First-principles data

DFT-LDA predicts that cubic Zr4Rh4AsP3 (space group P-43m, #215) has an excess enthalpy over a mechanical mixture of F-43m ZrRhAs and F-43m ZrRhP of 3.269 meV per atom.